compound; symmetry; system; theory; remark; result
Sb2V; I4/mcm; -; PBEsol; -; lowest ω_opt(Γ) (< 0 if imaginary) 107.8 cm-1
CrTa3; Immm; lattice fixed to that of V3Cr; r²SCAN; -; lowest ω_opt(Γ) (< 0 if imaginary) 165.6 cm-1
TeY2Zn2; P-6m2; -; r²SCAN; -; "phonon contribution to the basal-plane electrical resistivity at 300 K 53.60 micro-ohm cm; phonon-induced electrical resistivity in the c direction at 300 K 151.1 micro-ohm cm; electron-phonon coupling strength λ 0.434; electronic mean free path at T = 300 K 4.245 nm"
Cd2HgS2Se; R3m; -; LDA; -; bulk modulus K 61 GPa
ordered BeS0.5Se0.5; I-42d; -; PBEsol; -; bulk modulus K 88 GPa
Mg2BN2Br; C2/c; -; AFQMC; -; cohesive energy of the solid 4.668 eV/atom
CoGeMn2; F-43m; +1.5% shear, axes [110] and [001]; PBEsol; doubtful; "electronic DOS in a window of about ±0.2 eV centered on the Fermi energy 0.831 states/eV per atom; ⟨v_F⟩ 1.247 10⁵ m/s; spin polarisation near the Fermi level 97.34 %; largest single-site spin moment (m_max) 2.633 Bohr magnetons; total energy per atom referenced to zero strain 1.144 meV/atom; shear stress 2.184 GPa"
ordered Mg0.5Cd0.5SnBi2; I-4; -; PBEsol; -; lowest ω_opt(Γ) (< 0 if imaginary) 13.55 cm-1
AlCuTi; P4/nmm; lattice fixed to that of VCuAl; HISS; -; electronic DOS in a window of about ±0.2 eV centered on the Fermi energy 0.381 states/eV per atom
BiEu2Sb2; Immm; -; PBEsol; -; "speed of sound (shear waves, polycrystal) 1.804 km s⁻¹; Debye characteristic temperature from elastic data 192.6 K"
monoclinic CaGe2O5; -; uniaxial ε_[010] = -3%, ε_⊥ = 0; RS-DDH; -; calculated minimum vertical band gap 6.028 eV
Bi2Ga2In3P3; R3m; lattice fixed to that of In3Ga2P3Sb2; PBEsol; -; electronic DOS in a window of about ±0.2 eV centered on the Fermi energy 0.147 states/eV per atom